Co₇Sn₈ in #10 was studied in r²SCAN, where its number of 3d electrons per cobalt atom in filled states equals 8.0, its barycentre of the filled part of the Co 3d band referenced to the Fermi energy equals -1.94 eV, its number of 5s electrons per tin atom in filled states equals 1.5, its barycentre of the filled part of the Sn 5s band referenced to the Fermi energy equals -7.64 eV, its number of 5p electrons per tin atom in filled states equals 2.7 and its barycentre of the filled part of the Sn 5p band referenced to the Fermi energy equals -3.64 eV.
TaRhSi in #11 was studied in r²SCAN, where its number of 5d electrons per tantalum atom in filled states equals 4.0, its barycentre of the filled part of the Ta 5d band referenced to the Fermi energy equals -2.99 eV, its number of 4d electrons per rhodium atom in filled states equals 8.3, its barycentre of the filled part of the Rh 4d band referenced to the Fermi energy equals -3.59 eV, its number of 3p electrons per silicon atom in filled states equals 2.9 and its barycentre of the filled part of the Si 3p band referenced to the Fermi energy equals -4.37 eV.
Sr₂SnGeSe₅ in #36 was studied in r²SCAN+rVV10, where its number of 5s electrons per tin atom in filled states equals 1.8, its barycentre of the filled part of the Sn 5s band referenced to the Fermi energy equals -5.71 eV, its number of 5p electrons per tin atom in filled states equals 1.8, its number of 4s electrons per germanium atom in filled states equals 1.4, its barycentre of the filled part of the Ge 4s band referenced to the Fermi energy equals -9.71 eV and its number of 4p electrons per germanium atom in filled states equals 2.3.
C₂H₄CuN₈O₂ in #2 was studied in r²SCAN+rVV10, where its number of 2p electrons per nitrogen atom in filled states equals 3.2, its occupied N 2p band center relative to the valence band maximum equals -4.40 eV, its number of 1s electrons per hydrogen atom in filled states equals 0.4 and its occupied H 1s band center relative to the valence band maximum equals -7.74 eV.